Relaxed structures from a DFT study of these cases:
- an O vacancy near the interface of amorphous SiO2 on amorphous InGaZnO4 (model 2)
- an O vacancy with added H near the interface of amorphous SiO2 on amorphous InGaZnO4 (model 2)

They can include metastable forms and reference structures, such as a clean host or a free molecule. Learned potentials proposed many of the starting structures, and made any amorphous part.

A periodic cell (Ga20In20O149Si35Zn20, charge +2), relaxed in r2SCAN:
244
Lattice="11 0 0 0 11 0 0 0 26.7144" pbc="T T T"
O 7.15 2.002 0.111
O 3.272 9.183 0.101
Zn 9.079 1.317 0.235
In 0.045 9.121 0.169
In 8.925 6.527 0.261
Zn 10.668 3.708 0.769
O 7.059 7.43 0.808
O 9.71 10.631 0.949
O 6.628 9.938 1.133
Ga 2.542 10.658 1.146
Zn 2.691 7.639 1.249
Zn 6.057 0.862 1.37
O 9.846 7.963 1.523
O 4.111 6.397 1.644
Zn 2.341 2.688 1.742
O 4.259 0.214 1.776
O 9.479 2.508 1.828
O 1.433 9.304 1.878
O 1.011 4.216 2.113
O 9.049 5.416 2.091
O 1.614 0.985 2.167
In 8.403 9.406 2.342
Zn 10.573 0.838 2.479
Zn 10.839 6.613 2.561
In 5.842 6.817 2.581
O 3.688 3.477 2.778
In 7.993 3.476 2.856
O 1.653 6.946 2.941
O 6.562 1.948 3.178
In 2.998 5.36 3.198
Ga 4.603 10.375 3.419
O 7.537 7.743 3.531
O 6.808 5.141 3.64
O 8.956 10.974 3.553
Ga 1.695 8.706 3.69
O 3.589 8.876 3.717
Ga 8.541 6.094 3.887
O 6.386 10.252 3.857
Zn 4.764 2.475 4.004
In 0.187 3.724 3.966
Zn 1.933 0.907 4.332
O 0.178 1.732 4.267
O 4.534 6.4 4.388
O 10.162 6.78 4.446
O 3.893 0.719 4.492
Ga 7.333 0.742 4.525
O 9.219 4.186 4.462
O 0.943 10.118 4.654
O 1.653 4.77 5.108
Zn 10.083 0.207 5.195
Zn 6.901 8.766 5.225
Ga 5.746 5.252 5.364
O 4.56 3.762 5.505
Ga 3.76 7.811 5.478
O 8.639 1.517 5.631
O 1.836 7.874 5.556
O 5.053 9.088 6.04
O 6.687 6.826 6.131
O 8.368 9.693 6.121
O 6.208 1.069 6.213
Ga 2.815 3.717 6.193
In 0.283 6.438 6.224
O 2.377 1.901 6.268
O 7.044 4.304 6.414
In 4.34 0.143 6.53
In 9.088 3.372 6.518
Ga 1.102 9.585 6.502
O 10.992 0.081 6.949
O 4.028 6.682 6.995
O 9.553 5.425 7.09
Zn 7.933 0.487 7.336
Zn 6.224 2.76 7.323
Ga 7.757 5.892 7.347
O 2.708 9.985 7.28
Ga 0.925 1.577 7.441
O 10.973 3.152 7.445
O 10.894 8.395 7.449
Zn 5.574 7.789 7.554
Ga 9.067 8.924 7.625
O 2.866 4.189 7.949
O 8.095 2.345 8.164
O 1.104 6.144 8.216
Ga 3.022 6.053 8.389
O 8.208 7.487 8.385
O 4.481 0.676 8.593
O 8.392 10.209 8.814
Zn 3.401 2.555 8.893
Zn 0.206 4.498 8.866
O 5.447 3.116 9.03
O 1.724 1.49 9.091
O 7.241 5.291 9.07
O 5.426 8.787 9.102
In 3.556 9.789 9.199
Ga 0.695 7.885 9.259
O 2.61 7.798 9.519
O 4.256 5.854 9.796
Ga 8.755 6.213 9.842
Ga 8.638 2.734 9.873
Ga 5.703 4.702 9.938
O 0.54 9.643 10.032
Zn 9.84 10.606 10.087
O 10.011 1.542 10.153
O 9.52 4.419 10.191
O 10.35 7.134 10.237
In 7.038 8.963 10.364
In 5.312 1.375 10.469
Ga 0.742 1.994 10.54
O 1.06 3.848 10.788
O 3.721 2.674 10.863
O 7.382 2.16 11.132
O 3.509 10.646 11.087
Ga 3.769 7.119 11.151
O 7.909 7.133 11.215
O 6.106 10.652 11.355
O 8.739 9.759 11.558
Ga 2.752 3.94 11.664
O 5.935 4.771 11.764
In 1.588 10.136 11.771
O 5.354 7.905 11.912
Zn 10.561 4.653 11.969
O 0.937 1.128 12.126
O 3.043 5.699 12.223
In 9.675 7.964 12.296
O 2.736 8.288 12.256
In 7.631 0.398 12.521
Zn 6.92 3.4 12.69
O 10.804 6.307 12.833
In 6.723 6.426 12.822
In 4.415 9.682 12.792
Zn 1.51 7.018 13.112
O 0.313 9.089 13.294
O 2.57 3.435 13.424
O 6.204 1.857 13.533
O 8.089 4.729 13.541
O 10.336 3.444 13.626
O 2.453 10.486 13.829
O 9.011 0.732 13.907
In 0.962 2.098 13.939
O 8.196 7.589 13.882
O 5.647 10.494 14.223
In 3.512 5.045 14.273
O 5.306 6.2 14.451
Si 1.142 9.846 14.507
Si 9.165 4.08 14.594
Si 5.638 1.008 14.809
O 2.175 6.471 14.984
O 0.185 0.061 15.053
Si 9.54 10.996 15.214
O 4.171 1.543 15.259
Si 8.178 8.116 15.414
O 8.967 9.512 15.405
O 8.296 3.037 15.483
O 9.838 5.024 15.739
O 4.015 8.193 15.658
O 1.665 2.478 15.774
Si 5.308 7.218 15.754
O 6.604 8.14 15.835
O 1.428 8.866 15.751
Si 2.495 7.692 16.008
O 6.608 1.169 16.113
Si 3.186 2.404 16.189
O 3.895 3.979 16.208
O 9.206 0.815 16.561
Si 7.993 1.881 16.569
O 8.878 7.24 16.564
O 5.115 6.208 17.009
Si 9.393 5.81 17.08
Si 4.656 4.739 17.485
O 2.446 7.28 17.555
O 3.207 1.919 17.718
O 8.232 5.08 17.949
O 5.913 3.886 17.955
O 7.982 2.452 18.088
O 10.611 6.037 18.115
O 0.751 0.805 18.434
Si 7.399 3.865 18.597
O 3.644 4.812 18.72
Si 2.075 1.71 18.844
Si 2.481 7.819 19.074
O 2.784 9.399 19.131
O 9.946 9.69 19.092
O 1.493 3.126 19.352
Si 10.84 0.004 19.518
Si 10.83 6.428 19.669
O 1.084 7.431 19.77
O 2.935 0.923 19.989
O 3.606 7.082 19.96
O 7.343 3.978 20.228
Si 3.763 5.5 20.186
O 9.604 7.299 20.296
O 9.8 0.96 20.358
Si 9.286 8.881 20.368
Si 2.519 10.41 20.377
O 0.08 5.059 20.52
O 7.666 9.04 20.599
O 0.934 10.479 20.614
Si 1.272 3.969 20.706
O 5.216 5.355 20.833
O 2.624 4.791 21.088
Si 6.308 4.35 21.422
O 9.844 9.728 21.686
O 3.23 9.845 21.695
Si 9.414 0.321 21.81
O 0.972 2.864 21.852
O 5.561 3.032 21.974
Si 7.282 9.615 22.081
O 7.836 0.16 22.2
O 5.719 9.611 22.417
O 6.94 5.104 22.723
O 4.369 0.895 22.777
Si 4.305 10.293 22.792
O 10.108 1.245 22.935
O 8.033 8.615 23.146
Si 0.355 2.251 23.193
Si 4.94 2.295 23.254
O 9.319 5.328 23.63
O 3.777 3.188 24.008
O 1.373 1.403 24.135
O 10.954 3.484 24.136
Si 7.769 5.295 24.071
O 0.872 5.944 24.303
O 3.83 9.854 24.268
O 6.101 2.053 24.377
Si 10.6 4.98 24.543
Si 8.409 8.218 24.634
O 3.11 7.384 24.816
O 7.666 6.723 24.897
O 7.358 4.199 25.231
O 9.859 8.005 25.342
Si 1.993 6.364 25.403
Si 3.853 8.711 25.394
Si 3.509 3.545 25.567
O 7.717 9.283 25.641
Si 6.42 2.932 25.691
Si 1.23 1.41 25.751
O 2.763 4.953 25.806
O 5.377 8.351 25.767
O 10.124 5.013 26.122
O 10.873 2.049 26.345
O 2.52 2.394 26.302
O 4.978 3.455 26.298
O 1.417 10.898 26.303
O 1.278 7.111 26.658
Si 6.597 8.789 26.697

A periodic cell (Ga20In20O149Si35Zn20), relaxed in r2SCAN:
244
Lattice="11 0 0 0 11 0 0 0 26.7144" pbc="T T T"
O 7.233 1.951 0.058
In 10.984 8.995 0.057
O 3.401 9.098 0.131
Zn 9.194 1.305 0.286
In 8.561 6.02 0.585
Zn 10.84 3.677 0.667
O 6.824 7.332 0.811
O 9.786 10.595 0.964
O 6.654 9.904 1.102
Ga 2.554 10.563 1.118
Zn 2.669 7.574 1.265
O 9.656 7.834 1.31
Zn 6.083 0.791 1.369
O 4.26 0.187 1.744
O 4.034 6.316 1.706
Zn 2.479 2.56 1.813
O 1.399 9.221 1.818
O 9.553 2.607 1.862
O 1.18 4.077 2.034
In 7.618 3.659 2.056
O 1.654 0.894 2.155
In 8.418 9.352 2.301
Zn 10.624 0.779 2.462
O 9.504 5.393 2.454
In 5.785 6.741 2.641
Zn 10.743 6.89 2.666
O 3.808 3.458 2.772
O 6.595 1.962 3.039
O 1.586 6.941 2.99
In 2.879 5.268 3.197
Ga 4.602 10.384 3.405
O 7.524 7.73 3.503
O 8.98 10.933 3.524
In 10.857 3.71 3.618
O 6.853 5.152 3.728
Ga 1.712 8.709 3.678
O 3.6 8.869 3.69
O 6.388 10.308 3.839
Zn 4.856 2.466 4.017
Ga 8.584 6.016 4.068
O 0.173 1.765 4.205
Zn 1.923 0.949 4.331
Ga 7.405 0.814 4.378
O 4.488 6.349 4.429
O 3.885 0.728 4.471
O 10.042 7.084 4.624
O 0.964 10.127 4.633
O 9.384 4.416 4.826
O 1.593 4.721 5.037
Zn 10.112 0.264 5.159
Zn 6.916 8.776 5.153
Ga 5.762 5.226 5.367
O 4.576 3.722 5.54
Ga 3.755 7.785 5.476
O 8.628 1.517 5.604
O 1.84 7.878 5.572
O 5.05 9.087 6.007
Ga 2.77 3.705 6.113
O 8.311 9.705 6.149
O 6.176 1.109 6.188
In 0.264 6.352 6.157
O 6.713 6.834 6.153
O 2.362 1.88 6.27
In 4.333 0.144 6.495
O 7.031 4.321 6.497
Ga 1.094 9.557 6.475
In 9.08 3.352 6.572
O 10.989 0.072 6.924
O 4.039 6.717 7.037
Zn 7.87 0.466 7.25
Zn 6.168 2.759 7.308
O 2.692 9.998 7.271
Ga 0.921 1.56 7.443
O 9.555 5.44 7.401
Ga 7.726 5.89 7.404
Zn 5.599 7.829 7.524
O 10.884 8.408 7.481
O 10.927 3.097 7.551
Ga 9.064 8.927 7.607
O 2.873 4.162 7.883
O 8.059 2.309 8.176
O 1.116 6.151 8.181
Ga 3.012 6.001 8.356
O 8.152 7.552 8.451
O 4.469 0.666 8.583
Zn 0.043 4.591 8.804
O 8.391 10.231 8.807
Zn 3.38 2.554 8.863
O 1.714 1.458 9.105
O 5.438 3.099 9.052
O 7.174 5.341 9.133
O 5.408 8.777 9.111
Ga 0.683 7.873 9.232
In 3.542 9.78 9.173
O 2.598 7.807 9.55
O 4.164 5.784 9.83
Ga 8.744 6.213 9.838
Ga 8.608 2.72 9.869
Ga 5.655 4.686 9.962
Zn 9.86 10.615 10.041
O 0.528 9.624 10.053
O 9.979 1.544 10.214
O 9.457 4.407 10.247
O 10.365 7.092 10.244
In 7.099 8.978 10.262
In 5.273 1.347 10.457
Ga 0.72 2.024 10.52
O 1.034 3.858 10.822
O 3.688 2.669 10.853
O 7.352 2.158 11.141
Ga 3.709 7.122 11.132
O 3.515 10.644 11.078
O 7.909 7.15 11.226
O 6.116 10.625 11.348
O 8.761 9.766 11.539
Ga 2.735 3.949 11.651
O 5.879 4.758 11.8
In 1.587 10.146 11.767
O 5.301 7.859 11.918
Zn 10.541 4.666 11.964
O 0.931 1.136 12.106
O 2.986 5.712 12.239
In 9.666 7.966 12.281
O 2.711 8.304 12.282
In 7.664 0.41 12.461
Zn 6.886 3.388 12.698
In 4.439 9.667 12.748
In 6.697 6.432 12.8
O 10.772 6.307 12.87
Zn 1.481 7.026 13.114
O 0.288 9.091 13.308
O 2.597 3.424 13.424
O 6.194 1.822 13.534
O 10.324 3.438 13.636
O 8.064 4.72 13.55
O 2.416 10.52 13.833
O 8.979 0.731 13.917
In 0.969 2.098 13.907
O 8.164 7.594 13.885
In 3.506 5.056 14.254
O 5.579 10.465 14.26
O 5.301 6.191 14.474
Si 1.121 9.853 14.508
Si 9.149 4.072 14.591
Si 5.614 0.986 14.807
O 2.163 6.468 14.995
O 0.155 0.052 15.073
Si 9.514 10.996 15.217
O 4.16 1.554 15.273
Si 8.159 8.113 15.414
O 8.927 9.519 15.42
O 8.272 3.035 15.487
O 9.824 5.01 15.747
O 4.006 8.181 15.696
O 1.634 2.475 15.758
Si 5.296 7.203 15.776
O 1.427 8.873 15.753
O 6.596 8.118 15.877
Si 2.48 7.689 16.015
O 6.586 1.157 16.117
Si 3.153 2.405 16.184
O 3.853 3.981 16.223
O 9.181 0.815 16.568
Si 7.968 1.877 16.566
O 8.895 7.247 16.552
O 5.096 6.195 17.035
Si 9.369 5.808 17.074
Si 4.624 4.726 17.496
O 2.41 7.267 17.563
O 3.145 1.904 17.712
O 8.174 5.094 17.908
O 5.878 3.861 17.958
O 7.963 2.459 18.085
O 10.561 6.017 18.145
O 0.681 0.804 18.465
Si 7.371 3.873 18.584
O 3.627 4.794 18.744
Si 2.02 1.703 18.845
Si 2.45 7.8 19.083
O 2.751 9.382 19.137
O 9.887 9.683 19.148
O 1.458 3.127 19.354
Si 10.788 10.996 19.563
Si 10.794 6.417 19.696
O 1.052 7.417 19.778
O 2.888 0.912 19.98
O 3.574 7.062 19.971
O 7.341 4.023 20.207
Si 3.742 5.481 20.211
O 9.578 7.29 20.336
O 9.764 0.944 20.426
Si 9.251 8.872 20.44
Si 2.485 10.398 20.381
O 0.054 5.048 20.538
O 0.902 10.457 20.627
Si 1.241 3.951 20.723
O 7.637 9.022 20.685
O 5.19 5.339 20.869
O 2.597 4.771 21.102
Si 6.346 4.392 21.442
O 9.827 9.712 21.749
O 3.207 9.844 21.69
O 0.938 2.83 21.845
Si 9.396 0.306 21.89
O 5.669 3.046 22.016
Si 7.249 9.598 22.175
O 7.82 0.143 22.274
O 5.673 9.619 22.439
O 4.362 0.911 22.717
O 7.029 5.205 22.675
Si 4.263 10.307 22.804
O 10.102 1.252 22.99
Si 0.385 2.226 23.226
Si 4.982 2.275 23.247
O 7.945 8.613 23.257
O 9.435 5.217 23.553
O 3.835 3.191 23.98
Si 7.897 5.283 24.028
O 1.427 1.34 24.097
O 0.091 3.464 24.192
O 0.956 5.919 24.277
O 3.741 9.881 24.264
O 6.11 1.947 24.375
Si 10.679 4.967 24.561
Si 8.613 8.2 24.66
O 3.228 7.351 24.805
O 7.93 6.664 24.93
O 10.178 8.303 24.93
O 7.409 4.118 25.077
Si 2.078 6.349 25.377
Si 3.918 8.718 25.376
Si 6.488 2.882 25.642
Si 3.572 3.519 25.555
O 5.511 8.53 25.562
Si 1.329 1.343 25.727
O 2.835 4.929 25.782
O 7.961 9.089 25.842
O 10.173 5.019 26.119
O 10.968 1.978 26.327
O 2.608 2.342 26.253
O 5.058 3.428 26.255
O 1.518 10.833 26.255
O 1.341 7.094 26.606
Si 6.636 8.726 26.689

A periodic cell (Ga20In20O149Si35Zn20, charge -1, net moment 1 μB), relaxed in r2SCAN:
244
Lattice="11 0 0 0 11 0 0 0 26.7144" pbc="T T T"
O 7.227 1.945 0.043
In 10.975 8.99 0.06
O 3.401 9.096 0.123
Zn 9.19 1.3 0.282
In 8.554 6.002 0.606
Zn 10.837 3.668 0.676
O 6.814 7.329 0.799
O 9.783 10.591 0.956
O 6.654 9.905 1.09
Ga 2.549 10.562 1.115
Zn 2.663 7.575 1.266
O 9.647 7.826 1.304
Zn 6.084 0.79 1.378
O 4.255 0.185 1.735
O 4.034 6.319 1.695
Zn 2.481 2.551 1.832
O 9.546 2.596 1.841
O 1.397 9.217 1.808
O 1.185 4.069 2.029
O 1.642 0.893 2.142
In 7.623 3.658 2.063
In 8.413 9.355 2.308
Zn 10.61 0.793 2.465
O 9.521 5.386 2.468
In 5.778 6.755 2.644
O 3.83 3.462 2.743
Zn 10.732 6.906 2.681
O 6.599 1.963 3.033
O 1.583 6.938 2.982
In 2.887 5.266 3.189
Ga 4.599 10.381 3.399
O 7.521 7.729 3.498
O 8.977 10.943 3.521
In 10.888 3.734 3.649
O 6.849 5.15 3.721
Ga 1.709 8.706 3.677
O 3.599 8.865 3.677
O 6.389 10.309 3.826
Zn 4.855 2.467 4.009
Ga 8.58 6.011 4.075
O 0.172 1.771 4.2
Zn 1.917 0.944 4.336
Ga 7.397 0.818 4.388
O 4.485 6.347 4.427
O 3.882 0.73 4.46
O 10.032 7.091 4.628
O 0.959 10.128 4.628
O 9.375 4.412 4.831
O 1.592 4.709 5.019
Zn 10.11 0.266 5.159
Zn 6.913 8.774 5.151
Ga 5.761 5.223 5.366
O 4.572 3.719 5.529
Ga 3.752 7.783 5.476
O 8.632 1.517 5.61
O 1.839 7.879 5.564
O 5.048 9.085 5.999
Ga 2.768 3.698 6.106
O 8.309 9.704 6.144
O 6.177 1.108 6.175
In 0.254 6.362 6.17
O 6.711 6.832 6.152
O 2.358 1.873 6.265
In 4.33 0.145 6.49
O 7.022 4.32 6.501
Ga 1.093 9.556 6.474
In 9.078 3.354 6.58
O 10.986 0.07 6.924
O 4.036 6.717 7.04
Zn 7.869 0.467 7.252
Zn 6.164 2.753 7.312
O 2.691 9.995 7.267
Ga 0.92 1.558 7.444
O 9.546 5.438 7.418
Ga 7.716 5.889 7.41
Zn 5.594 7.834 7.525
O 10.885 8.403 7.482
O 10.929 3.097 7.554
Ga 9.064 8.926 7.602
O 2.873 4.155 7.877
O 8.055 2.31 8.18
O 1.12 6.152 8.195
Ga 3.014 5.992 8.358
O 8.15 7.556 8.456
O 4.468 0.668 8.578
Zn 0.049 4.588 8.81
O 8.399 10.235 8.803
Zn 3.385 2.55 8.86
O 1.714 1.455 9.106
O 5.44 3.095 9.06
O 7.169 5.345 9.144
O 5.408 8.783 9.113
Ga 0.69 7.873 9.239
In 3.538 9.784 9.173
O 2.606 7.807 9.564
O 4.159 5.774 9.837
Ga 8.748 6.214 9.838
Ga 8.609 2.726 9.871
Ga 5.653 4.681 9.97
Zn 9.877 10.614 10.027
O 0.546 9.627 10.053
O 9.977 1.545 10.217
O 9.456 4.411 10.257
O 10.369 7.097 10.254
In 7.111 8.98 10.253
In 5.264 1.335 10.465
Ga 0.719 2.025 10.518
O 1.029 3.861 10.824
O 3.68 2.67 10.854
Ga 3.706 7.129 11.13
O 3.528 10.657 11.084
O 7.359 2.165 11.151
O 7.916 7.151 11.233
O 6.133 10.616 11.368
O 8.784 9.77 11.537
Ga 2.733 3.958 11.645
O 5.868 4.755 11.816
In 1.599 10.151 11.776
O 5.301 7.847 11.922
Zn 10.542 4.67 11.967
O 0.923 1.135 12.106
O 2.974 5.723 12.238
In 9.674 7.967 12.28
O 2.72 8.318 12.3
In 7.705 0.423 12.439
Zn 6.876 3.382 12.704
In 4.47 9.671 12.737
In 6.701 6.432 12.799
O 10.772 6.306 12.886
Zn 1.48 7.036 13.114
O 0.291 9.09 13.329
O 2.6 3.431 13.423
O 6.21 1.805 13.546
O 10.324 3.431 13.645
O 8.058 4.715 13.568
O 2.402 10.552 13.849
O 8.976 0.731 13.942
In 0.983 2.097 13.903
O 8.165 7.597 13.895
In 3.518 5.067 14.238
O 5.556 10.452 14.297
O 5.311 6.199 14.49
Si 1.121 9.862 14.521
Si 9.149 4.064 14.596
Si 5.617 0.978 14.815
O 2.172 6.472 15.001
O 0.151 0.047 15.106
Si 9.513 10.994 15.237
O 4.168 1.57 15.275
Si 8.162 8.112 15.422
O 8.926 9.518 15.444
O 8.275 3.032 15.504
O 4.014 8.183 15.725
O 1.634 2.478 15.762
O 9.829 4.999 15.755
Si 5.303 7.205 15.791
O 1.44 8.882 15.768
O 6.606 8.116 15.905
Si 2.486 7.69 16.02
O 6.581 1.155 16.135
Si 3.155 2.413 16.18
O 3.849 3.989 16.23
O 9.176 0.808 16.592
Si 7.965 1.872 16.576
O 8.907 7.245 16.558
Si 9.371 5.803 17.075
O 5.104 6.197 17.053
Si 4.622 4.728 17.499
O 2.404 7.26 17.569
O 3.148 1.905 17.709
O 8.17 5.095 17.909
O 5.874 3.858 17.965
O 7.961 2.458 18.097
O 10.559 6.008 18.154
O 0.68 0.806 18.461
Si 7.368 3.874 18.584
O 3.627 4.794 18.75
Si 2.02 1.705 18.836
Si 2.446 7.798 19.085
O 2.745 9.38 19.137
O 9.889 9.681 19.145
O 1.458 3.13 19.345
Si 10.786 10.998 19.557
Si 10.792 6.413 19.7
O 1.048 7.416 19.785
O 2.885 0.913 19.974
O 3.568 7.062 19.979
O 7.341 4.029 20.207
Si 3.74 5.481 20.214
O 9.578 7.291 20.34
O 9.759 0.945 20.417
Si 9.251 8.873 20.438
Si 2.481 10.4 20.377
O 0.054 5.045 20.544
O 0.898 10.461 20.623
Si 1.241 3.946 20.719
O 7.637 9.025 20.678
O 5.187 5.343 20.875
O 2.595 4.766 21.104
Si 6.347 4.394 21.441
O 9.825 9.717 21.745
O 3.202 9.845 21.686
O 0.94 2.813 21.828
Si 9.392 0.311 21.884
O 5.671 3.045 22.008
Si 7.246 9.6 22.169
O 7.816 0.146 22.264
O 5.669 9.622 22.424
O 4.359 0.913 22.701
O 7.034 5.207 22.667
Si 4.26 10.31 22.798
O 10.093 1.263 22.98
Si 0.39 2.223 23.219
Si 4.979 2.276 23.239
O 7.943 8.617 23.248
O 9.439 5.198 23.548
O 3.832 3.195 23.963
Si 7.902 5.277 24.023
O 1.423 1.323 24.082
O 0.125 3.472 24.174
O 0.953 5.929 24.265
O 3.743 9.885 24.257
O 6.103 1.943 24.365
Si 10.686 4.965 24.559
Si 8.611 8.197 24.654
O 3.227 7.357 24.788
O 7.929 6.662 24.909
O 10.177 8.305 24.914
O 7.405 4.109 25.06
Si 2.077 6.355 25.366
Si 3.919 8.719 25.371
Si 3.567 3.52 25.541
O 5.513 8.534 25.548
Si 6.484 2.877 25.635
Si 1.327 1.34 25.717
O 2.836 4.934 25.761
O 7.957 9.087 25.83
O 10.18 5.008 26.112
O 2.605 2.344 26.228
O 5.054 3.433 26.236
O 1.524 10.833 26.243
O 10.963 1.977 26.302
O 1.343 7.096 26.594
Si 6.635 8.724 26.683

A periodic cell (Ga20HIn20O149Si35Zn20, charge +1), relaxed in r2SCAN:
245
Lattice="11 0 0 0 11 0 0 0 26.7144" pbc="T T T"
In 0.026 8.956 0.045
O 3.342 9.084 0.1
Zn 9.516 1.324 0.295
In 8.541 6.066 0.495
Zn 10.816 3.803 0.767
O 6.837 7.361 0.784
O 9.862 10.569 0.96
O 6.741 9.942 1.058
Ga 2.528 10.545 1.159
Zn 2.67 7.567 1.268
O 9.677 7.819 1.278
O 4.043 6.323 1.714
Zn 2.458 2.547 1.845
O 1.383 9.185 1.822
O 4.207 0.019 1.881
Zn 6.068 0.537 1.884
O 9.579 2.577 1.859
In 7.649 3.651 2.115
O 1.183 4.095 2.119
O 1.638 0.884 2.215
O 9.389 5.386 2.349
In 8.485 9.327 2.284
Zn 10.608 0.778 2.558
In 5.785 6.755 2.644
Zn 10.731 6.784 2.61
O 3.81 3.435 2.785
O 1.558 6.895 2.98
O 6.595 1.956 3.144
In 2.899 5.259 3.21
O 7.518 7.742 3.484
O 8.942 10.916 3.536
Ga 4.488 10.276 3.584
O 6.824 5.157 3.711
Ga 1.623 8.641 3.702
In 10.971 3.679 3.769
O 3.507 8.769 3.752
O 6.332 10.335 3.79
Ga 8.564 5.969 4.038
Zn 4.817 2.452 4.067
O 0.154 1.715 4.294
Zn 1.898 0.906 4.392
O 4.466 6.322 4.442
Ga 7.373 0.788 4.502
O 3.851 0.708 4.554
O 10.044 6.983 4.576
O 9.273 4.283 4.695
O 0.911 10.078 4.653
O 1.576 4.689 5.061
Zn 6.924 8.744 5.149
Zn 10.067 0.164 5.211
Ga 5.744 5.214 5.37
Ga 3.714 7.753 5.499
O 4.555 3.709 5.575
O 1.788 7.834 5.6
O 8.645 1.468 5.674
O 5.039 9.088 5.949
O 6.687 6.826 6.143
O 8.322 9.686 6.128
O 6.183 1.082 6.209
Ga 2.753 3.692 6.161
In 0.228 6.378 6.209
O 2.346 1.871 6.315
O 7.018 4.312 6.479
Ga 1.083 9.533 6.511
In 4.327 0.138 6.566
In 9.068 3.35 6.556
O 10.989 0.04 6.963
O 4.017 6.727 7.058
Zn 7.883 0.479 7.331
Zn 6.162 2.766 7.33
O 9.539 5.421 7.306
O 2.699 9.944 7.282
Ga 7.714 5.884 7.392
Ga 0.892 1.55 7.47
O 10.915 3.099 7.537
Zn 5.589 7.838 7.513
O 10.855 8.383 7.489
Ga 9.036 8.914 7.619
O 2.845 4.176 7.919
O 8.041 2.333 8.187
O 1.088 6.145 8.22
Ga 2.991 6.02 8.388
O 8.138 7.52 8.429
O 4.442 0.666 8.614
Zn 0.065 4.555 8.834
O 8.37 10.214 8.813
Zn 3.352 2.559 8.891
O 1.694 1.456 9.125
O 5.408 3.101 9.058
O 7.172 5.314 9.121
O 5.405 8.813 9.079
In 3.518 9.771 9.209
Ga 0.659 7.868 9.26
O 2.577 7.799 9.563
O 4.175 5.81 9.832
Ga 8.592 2.731 9.884
Ga 8.714 6.213 9.851
Ga 5.644 4.689 9.964
O 0.509 9.625 10.056
Zn 9.831 10.608 10.065
O 9.96 1.542 10.201
O 9.455 4.416 10.232
O 10.324 7.107 10.253
In 7.037 8.974 10.317
In 5.255 1.359 10.486
Ga 0.697 2.014 10.541
O 1.018 3.855 10.814
O 3.67 2.671 10.871
O 7.335 2.165 11.147
O 3.492 10.646 11.098
Ga 3.702 7.12 11.153
O 7.877 7.15 11.226
O 6.089 10.638 11.368
O 8.726 9.766 11.55
Ga 2.711 3.947 11.667
O 5.863 4.765 11.799
In 1.564 10.145 11.778
O 5.297 7.886 11.909
Zn 10.528 4.673 11.964
O 0.908 1.132 12.124
O 2.975 5.709 12.241
In 9.643 7.971 12.291
O 2.699 8.301 12.289
In 7.636 0.416 12.486
Zn 6.867 3.395 12.705
In 6.68 6.433 12.81
In 4.402 9.675 12.787
O 10.756 6.314 12.863
Zn 1.462 7.029 13.122
O 0.275 9.095 13.311
O 2.566 3.43 13.435
O 6.169 1.833 13.537
O 8.054 4.733 13.526
O 10.309 3.446 13.617
O 2.413 10.51 13.839
O 8.991 0.76 13.899
In 0.94 2.104 13.924
O 8.149 7.601 13.882
In 3.489 5.059 14.262
O 5.575 10.477 14.269
O 5.286 6.199 14.471
Si 1.11 9.856 14.514
Si 9.136 4.086 14.57
Si 5.598 0.999 14.818
O 2.149 6.477 14.987
O 0.15 0.061 15.069
Si 9.506 0.017 15.205
O 4.144 1.563 15.285
Si 8.153 8.131 15.409
O 8.896 9.549 15.39
O 8.258 3.051 15.464
O 9.816 5.031 15.712
O 3.997 8.193 15.676
O 1.616 2.476 15.771
Si 5.286 7.213 15.773
O 1.412 8.878 15.759
O 6.594 8.115 15.882
Si 2.473 7.697 16.006
O 6.58 1.175 16.117
Si 3.136 2.419 16.191
O 3.829 3.999 16.22
O 8.929 7.285 16.535
O 9.179 0.837 16.554
Si 7.965 1.898 16.552
Si 9.371 5.828 17.042
O 5.075 6.21 17.031
Si 4.607 4.741 17.492
O 2.411 7.266 17.549
O 3.141 1.946 17.727
O 8.146 5.133 17.847
O 5.866 3.871 17.932
O 7.972 2.493 18.065
O 10.564 5.988 18.119
O 0.684 0.832 18.459
Si 7.366 3.907 18.537
O 3.626 4.812 18.751
Si 2.017 1.731 18.857
Si 2.429 7.827 19.059
O 2.753 9.404 19.097
O 9.881 9.706 19.108
O 1.451 3.141 19.396
Si 10.796 0.003 19.542
Si 10.784 6.431 19.658
O 1.013 7.467 19.733
O 2.888 0.93 19.983
O 3.533 7.094 19.973
O 7.349 4.074 20.159
Si 3.74 5.522 20.207
O 9.535 7.287 20.259
O 9.788 0.938 20.44
Si 9.237 8.872 20.38
Si 2.493 10.407 20.352
O 0.072 5.094 20.541
O 7.628 9.057 20.648
O 0.91 10.448 20.599
Si 1.248 3.993 20.748
O 5.207 5.434 20.842
O 2.619 4.794 21.118
Si 6.346 4.447 21.375
O 9.845 9.656 21.707
O 3.23 9.849 21.654
Si 9.459 0.251 21.887
O 0.929 2.914 21.907
O 5.607 3.108 21.901
Si 7.266 9.613 22.149
O 7.884 0.134 22.301
O 5.697 9.67 22.449
O 7.072 5.22 22.616
O 4.337 0.937 22.703
Si 4.263 10.325 22.779
O 10.238 1.103 23.008
Si 4.976 2.32 23.145
Si 0.371 2.241 23.25
O 7.96 8.595 23.211
O 9.514 5.441 23.522
Si 7.962 5.378 23.938
O 3.913 3.238 23.985
O 1.521 1.527 24.144
O 6.199 2.011 24.186
O 10.756 3.397 24.168
O 3.727 9.881 24.233
O 1.069 5.719 24.317
Si 10.667 4.952 24.559
Si 8.626 8.228 24.623
O 3.244 7.336 24.787
O 7.903 6.709 24.919
O 10.189 8.294 24.925
O 7.555 4.167 24.978
Si 6.625 2.934 25.43
Si 2.156 6.284 25.394
Si 3.897 8.725 25.355
Si 3.731 3.527 25.577
O 5.496 8.584 25.568
Si 1.483 1.433 25.764
O 7.957 9.144 25.779
H 7.309 0.919 25.907
O 3.01 4.935 25.852
O 10.153 5.055 26.117
O 5.263 3.404 26.196
O 7.526 1.781 26.305
O 2.811 2.345 26.305
O 1.582 10.91 26.264
O 0.185 2.14 26.41
O 1.369 7.025 26.597
Si 6.653 8.756 26.657
